With RPBE//rev-vdW-DF2, we obtain for the reaction Ru(C6H6)(chd)* → Ru(chd)* + C6H6* on Ru(10-15) precovered with 11.8 H per nm² (1.69 nm² cell, chd: 1,3-cyclohexadiene) an energy of the activated complex relative to the reactant in the gas phase of 0.68 eV.
With r²SCAN+rVV10, we obtain for a gain peak (mostly the O-H stretch of hydrogen-bonded OH bonded to Si; the higher in wavenumber of 2 such) in the infrared difference spectrum (after less before, reacting groups only, field normal to the surface, 20 cm-1 line width) of the step Hf-O-H* + ZnEt2 → Hf-O-ZnEt* + C2H6 (earlier: HfCl4 binds at O-H and loses Cl as HCl, then H2O replaces the grafted group's Cl with OH, releasing HCl (three times)) on α-cristobalite SiO2(101) with 4.9 single silanols per nm² (1.6 nm² cell) (remark: such values missed their lab check in r2SCAN+rVV10; the product may have lower forms) a harmonic frequency of 3493 cm-1.
Calculations on an O vacancy with added 2 F near the interface of SiO2 on the polar faces of GaN (1.4 Å into the amorphous SiO2 from interface 2, the N face, (000-1), of GaN against SiO2) with HSE06 (remark: one site in one model; not checked against measurements) yield a binding energy (positive if bound) relative to 2 separate atoms of interstitial F 4.2 Å into the amorphous SiO2 (Fermi level at the CBM of GaN) of 1.27 eV.
With rev-vdW-DF2 on r²SCAN+rVV10 geometries, we obtain for the reaction Si-O + H2S → Si-SH + H-O of one molecule with one Si-O bond in amorphous Si$_{36}$F$_8$O$_{68}$ representing fluorosilicate glass (SiOF) with 7 at.% F (one 1.62 Å Si-O bond singled out for a low TS, attacked Si center bearing 1 F and 3 O, outgoing O attached to 2 Si with its other bond 122° from the one that breaks) (remark: barely checked against measurements; the glass is a bond-switching model; probably about 0.2 eV too low, to judge by coupled cluster on molecules) a transition-state energy relative to the gas-phase molecule and pristine glass of 1.29 eV and an E$_a$ (from the molecule's lowest state next to the bond) of 1.25 eV.
Calculations on gaseous LaPhCl2 (name: dichloro(phenyl)lanthanum) with PBE0-D3(BJ)//ωB97X-D3(BJ) (remark: not checked against measurements) yield an ionisation energy (vertical) of 8.74 eV, an IP_ad (cation rearranges during geometry optimization) of 7.45 eV, an E(neutral) − E(anion) with both at the neutral equilibrium geometry of 1.09 eV, an electron affinity (adiabatic, anion rearranged) of 1.19 eV and a vertical photodetachment energy of the anion in its rearranged form of 1.39 eV.
Calculations on the reaction HCOOH* → HCO* + OH* on Mo(110) precovered with 2.9 (CH3)3CN per nm² (1.75 nm² cell) with RPBE//rev-vdW-DF2 (remark: the clean surface's cell may differ in width) yield a transition-state destabilization relative to the clean surface, both energies referenced to the gas (positive = less stable) of 0.96 eV.
With HSE06, we obtain for N on O's site next to Si on Y's site in cubic Y2O3 in Ia-3 (charge +3, spin 1/2, on the Y site with 6 O at a mean 2.28 Å, about C1 symmetry, nucleus: Y with 6 O at 2.17 to 2.66 Å, 3.48 Å from the atom with the most spin) (remark: the isotropic part lacks core polarization) a smallest-magnitude principal value of the ⁸⁹Y hyperfine tensor of -3.39 MHz, a ⁸⁹Y HFC principal value (middle in magnitude) of -3.40 MHz and a ⁸⁹Y hyperfine A-tensor eigenvalue of largest magnitude of -5.82 MHz.
With HSE06 + one-dimensional multiphonon theory, we obtain for F$_{\mathrm{i}}$ in c-In$_2$O$_3$ (total spin moment of 2 μB in the +1 charge state and 1 μB in the 0 charge state) (remark: the same atoms are lower as another defect; the host also self-traps holes; from an extrapolated curve; such values missed their lab check badly, and real capture can be far faster) a direct nonradiative multiphonon hole capture cross section at T = 300 K, initial charge state 0 of 5.2e-16 cm², a direct nonradiative multiphonon hole capture cross section at T = 150 K, initial charge state 0 of 2.5e-16 cm², a direct nonradiative multiphonon hole capture cross section at T = 450 K, initial charge state 0 of 7.4e-16 cm², a direct multiphonon rate coefficient for hole capture at T = 300 K into the defect with initial charge q = 0 of 2.7e-09 cm³/s and an E$_a$(σ$_p$) near 300 K, q = 0 before capture of 0.03 eV.
Calculations on gaseous ZnCl(NMe2) (name: chloro(dimethylamido)zinc) with G0W0@ωB97X-D3(BJ)//ωB97X-D3(BJ) (remark: not checked against measurements) yield a binding energy of occupied level 2, counted from the highest, with levels of like energy grouped of 11.6 eV, a binding energy of occupied level 3, counted from the highest, with levels of like energy grouped of 11.7 eV, a binding energy of occupied level 4, counted from the highest, with levels of like energy grouped of 13.0 eV, a binding energy of occupied level 5, counted from the highest, with levels of like energy grouped of 13.3 eV, a binding energy of occupied level 6, counted from the highest, with levels of like energy grouped of 13.9 eV and a binding energy of occupied level 7, counted from the highest, with levels of like energy grouped of 15.1 eV.
With HSE06, we obtain for Te at the Se position paired with a vacancy of Se across the layer in a free-standing 2H-WSe$_2$ monolayer a most stable charge state for E$_F$ at midgap of 0.00 e, a highest stable charge state of 0.00 e and a lower end of the range of stable charges of -1 e.
With RPBE ΔSCF on r²SCAN+rVV10 geometries, we obtain for a C atom (in CH3O; bonded to 3 H and O) of reacted SiMe3(OMe) (split into C3H9Si (on N) and CH3O (on Ta)) on uncovered, distorted (100) face of TaN in its cubic phase (θ = 0.65 nm⁻²) (remark: its lab check passed, but had no case like this; the thin slab distorts; the surface is metastable, as it has a lower form; the slab is probably too thin, so it may be 0.4 eV off; other products may be lower) an E$_B$(C 1s) (E$_F$ = 0, calibrated to one experimental line) of 286.66 eV.
With rev-vdW-DF2, we obtain for an ordered monolayer of the aminosilane C22H49NSi (O-H* + R-SiMe2(NMe2) → O-SiMe2R* + HNMe2, R = octadecyl) on hydroxylated wurtzite ZnO(0001), with 5.6 bridging OH per nm² (2.77 molecules per nm², 1 per cell) (remark: this kind of calculation missed its lab check; the polar slab has an unscreened field; such tilts were far too large) a chain tilt θ$_t$ away from the perpendicular to the surface of 59 °.
Calculations on interstitial H near the interface of amorphous La2O3 on amorphous SiO2 (4.0 Å into the amorphous La2O3 from interface 1, bonded to 1 O at charge +2, bonded to 2 La at charge -1) with TASK (remark: one site in one model; a metastable level in HSE06; the H stays a proton, with its electrons on the stack's own atoms; a charge may be bound only by the small cell; its depth differs with its charge; the same calculation in HSE06 missed its lab check) yield an E$_t$ − E$_v$ (0/-1), a-La$_2$O$_3$ of 1.46 eV.
Calculations on the reaction Si-OH + CH3OH → Si-OCH3 + H2O of one molecule with one Si-OH bond in amorphous SiO$_2$ containing one OH for every six silicon atoms (simulated as Si$_{36}$O$_{75}$H$_6$) (one bond selected for low product energy, r = 1.62 Å, CN(attacked Si) = 4 O, CN(leaving O) = 1 H + 1 Si, angle at the leaving atom 115°) with r²SCAN on r²SCAN+rVV10 geometries (remark: the same calculation in r2SCAN+rVV10 missed its lab check on reaction energies; the glass is a bond-switching model) yield an energy of reaction (referenced to the free gas and pristine glass, with the byproduct desorbed to the gas phase, negative when favorable) of 0.00 eV.
With LAK ΔSCF on r²SCAN geometries, we obtain for an O atom (neighbours Ga at 1.84 Å (which has 4 O), Ga at 1.94 Å (6 O), Ga at 2.02 Å (6 O), Ga at 2.22 Å (5 O)) in Ga$_2$O$_3$ with an amorphous structure (defect-free, melt-quenched sample 8) (remark: not checked against measurements; a learned potential made the glass) a XPS chemical shift ΔE$_b$ of the O 1s level relative to its mean in the defect-free film of -0.15 eV.
Calculations on an In atom (bonded to 5 O; to 4 O without the defect; 3.11 Å from the defect) at an O vacancy (charge +2; the missing O was bonded to 3 In and 1 Zn; nearest metals Zn at 2.1 Å, In at 2.4 Å, In at 2.5 Å, In at 2.6 Å and In at 3.1 Å) in amorphous In-Zn-O with In:Zn = 5:1 with LAK on r²SCAN geometries (remark: such values missed their lab check, which had only other elements; a learned potential made the glass) yield a ¹¹⁵In quadrupolar coupling constant C_Q of 250 MHz.
Calculations on the gas-phase dissociative electron attachment e⁻ + CuCp(OH) → CuCp + OH⁻ with CCSD(T)//ωB97X-D3(BJ) (remark: not checked against measurements) yield a thermodynamic threshold (T = 0 K) of 1.09 eV.
Calculations on a rearranged form of fluorinated hexagonal La2O3(0001), with F, after adsorbing 5.0 HF per nm² (1.20 nm² cell) with r²SCAN+rVV10 (remark: a rebuilt layer, which a real surface needn't reach) yield an average Bader atomic charge before the modification, for lifted surface O bonded to 1 of the added H of -1.37 e, a mean net Bader charge after modification, lifted surface O atoms bonded to 1 added H atoms of -1.29 e, an initial mean length of the O–La back bonds that survive modification, for surface O that ends up lifted and bonded to 1 added H of 2.379 Å and a mean interatomic distance r(O–La) in the modified structure for intact back bonds of outward-displaced surface O coordinated by 1 added H of 2.561 Å.
Calculations on N on O's site next to interstitial H in alpha-quartz GeO2 in P3121 (in its lowest form at each charge) with r2SCAN (remark: not checked against measurements) yield a lowest principal elastic dipole moment at charge 0 (positive sign: defect expands the lattice) of -0.4 eV, a middle principal value of the elastic dipole tensor P$_{ij}$ at q = 0 (positive = expands the crystal) of 0.7 eV and an elastic dipole tensor, max. principal value (q = 0, > 0 for expansion) of 2.9 eV.
With HSE06, we obtain for Si on Hf's site next to interstitial H in monoclinic HfO2 in P21/c (net spin 1 μB at charge 0 and 0 μB at charge -1) (remark: one charge is never the lowest (negative U)) an E(0/-) - E$_{VBM}$ of 2.39 eV and an E$_{CBM}$ - E(0/-) of 3.33 eV.
Calculations on InAs in F$\bar{4}$3m (under uniaxial compression along [111], all other stress components relaxed) with r2SCAN (remark: past the first instability in r2SCAN) yield a transverse strain ε$_⊥$ orthogonal to [1$\bar{1}$0] and the load under an applied compressive strain of 20% of 6.1 %, a transverse strain ε$_⊥$ orthogonal to [1$\bar{1}$0] and the load under an applied compressive strain of 22% of 6.9 %, a transverse strain ε$_⊥$ orthogonal to [1$\bar{1}$0] and the load under an applied compressive strain of 24% of 7.6 % and a transverse strain ε$_⊥$ orthogonal to [1$\bar{1}$0] and the load under an applied compressive strain of 26% of 8.6 %.
With r2SCAN, we obtain for a Zn atom (bonded to 3 O and 1 H; to 4 O without the defect; 1.71 Å from the defect) at an O vacancy holding one H (charge +1; as H on metal; the missing O was bonded to 4 Zn; nearest metals Zn at 1.9 Å, Zn at 2.0 Å, Zn at 2.1 Å, Zn at 3.1 Å and Zn at 3.1 Å) in amorphous In-Zn-O with In:Zn = 1:5 (remark: such values missed their lab check; a learned potential made the glass; the sign means little, as η is near 1) a ⁶⁷Zn NMR quadrupolar coupling parameter C_Q of -12.5 MHz and an electric field gradient asymmetry parameter of 0.97.
With r²SCAN+rVV10, we obtain for the band of the bend of OH bonded to Al and Hf (the lower in wavenumber of 2 such; one mode per cell) at the reacting site after the step O-H* + Hf(NMe2)4 → O-Hf(NMe2)3* + HNMe2 on AlN(10$\bar{1}$0) fully covered with Al–OH and N–H groups (one adsorbate per top-layer Al or N) (A$_{cell}$ = 0.9 nm²) (remark: noisy force constants; the product may have lower forms; less sure, as it couples to atoms that were held) a harmonic frequency of 597 cm-1 and a harmonic freq. (deuterated, H → D) of 429 cm-1.
With PBE0-D3(BJ)//ωB97X-D3(BJ), we obtain for the gas-phase abstraction Cu(P(CH3)3)(acac) + NH2 → Cu(P(CH2)(CH3)2)(acac) + NH3 (acac: acetylacetonate) (remark: the same calculation in ωB97M-V missed its lab check on activation energies; the saddle lies below the separated products) an enthalpic barrier at 298 K from infinitely separated reactants along the doublet reaction path of -39.4 kJ/mol.
Calculations on adsorbed CNH$_2$ on Pt(111) with optB88-vdW//rev-vdW-DF2 (remark: the same calculation in rev-vdW-DF2 missed its lab check) yield an energy of formation from CH$_4$(g), NH$_3$(g) and H$_2$(g) of 0.59 eV.
Calculations on the (Mg$_{\mathrm{Al}}$–Cu$_{\mathrm{i}}$) defect complex in α-Al$_2$O$_3$ in R$\bar{3}$c (charge -1, spin 1/2, about C3 symmetry, nucleus: Mg with 6 O at 1.91 to 2.20 Å, part of the defect, 2.48 Å from the atom with the most spin) with r²SCAN on HSE06 geometries (remark: this charge is never the stable one) yield a ²⁵Mg quadrupolar coupling constant C$_Q$ of 13.2 MHz and a net unpaired spin inside the atomic Voronoi polyhedron of 0.001 electrons.
With RPBE//r²SCAN+rVV10, we obtain for the reaction O(g) → O(surface) on clean Pd(111) surface after uptake of 3.8 O atoms/nm² (A = 0.79 nm² per surface cell) (remark: r2SCAN+rVV10 missed its lab check; its electronic state is in doubt; r2SCAN+rVV10's magnetism here may be an artefact) a mean energy change of the reaction on going from zero to this coverage of -3.77 eV.
Calculations on an O atom (bonded to 1 In, 1 Ga and 1 Zn; to 1 In, 1 Ga and 2 Zn without the defect; 2.23 Å from the defect) at an O vacancy (charge +2; the missing O was bonded to 2 Ga and 1 Zn; nearest metals Ga at 1.7 Å, Ga at 2.3 Å, Zn at 2.5 Å, Ga at 3.4 Å and Zn at 3.7 Å) in amorphous 2:3:1 indium-gallium-zinc oxide with LAK on r²SCAN geometries (remark: such values missed their lab check; a learned potential made the glass; includes a lasting rearrangement of the glass) yield a ¹⁷O QCC (C_Q) of 4.81 MHz.
Calculations on an O atom (neighbours In at 2.10 Å (which has 5 O), In at 2.15 Å (5 O), In at 2.21 Å (5 O), In at 2.52 Å (6 O); 2.56 Å from the defect) at an O vacancy (charge 0; the missing O was bonded to 3 In; nearest metals In at 1.5 Å, In at 2.1 Å, In at 2.5 Å, Zn at 2.8 Å and Zn at 3.3 Å) in amorphous 4:2:3 indium-gallium-zinc oxide (broadened by 1 eV, energy scale aligned to the experimental peak of ZnO) with r²SCAN with half a core hole (remark: not checked against measurements; a learned potential made the glass) yield an absolute height of the 1st of 4 peaks in the oxygen K-edge absorption spectrum of 0.73 Mb, an O K-edge absorption cross section at the 2nd of 4 peaks of 0.80 Mb, an O K-edge XANES intensity at the top of peak 3 of 4 (as a cross section) of 0.77 Mb and an O K-edge NEXAFS peak height (absolute cross section, 4th of 4 peaks) of 0.47 Mb.
With r2SCAN, we obtain for the (C$_{\mathrm{i}}$–Vac$_{\mathrm{Al}}$) defect complex in Al$_5$Mo in R$\bar{3}$c (vacancy on the 18e Al site, in a hole beside the vacant site) (remark: not checked against measurements) a relative formation energy of C (most stable site = 0) under extreme Al-rich conditions, at which a native defect forms at no energy cost of 1.27 eV, a relative formation energy of C (most stable site = 0) under extreme Mo-rich conditions, at which a native defect forms at no energy cost of 0.55 eV and an E$_f$ − E$_f$,min for C sites at mid-range chemical potentials of 0.82 eV.
With r²SCAN+rVV10//rev-vdW-DF2, we obtain for Be$_4$(NO$_3$)$_6$O(cr) (molecular crystal, space group Pa-3, 8 formula units per primitive cell) (remark: the same calculation in rev-vdW-DF2 missed its lab check on differences between like compounds; melting and decomposition are ignored) a base-10 logarithm of the vapor pressure in Pa at 25 °C of -7.7, a base-10 logarithm of the vapor pressure in Pa at 75 °C of -4.1, a base-10 logarithm of the vapor pressure in Pa at 125 °C of -1.4, a base-10 logarithm of the vapor pressure in Pa at 175 °C of 0.7 and a T$_{sub}$ at a vapor pressure of 1 Torr of 490 K.
With optB88-vdW//rev-vdW-DF2, we obtain for the reaction AlH2* → AlH* + H* on Al/Cu-terminated θ-CuAl2(101) (remark: this method puts whole depositions too far uphill) a Δ$_r$E for separately adsorbed species of -0.04 eV.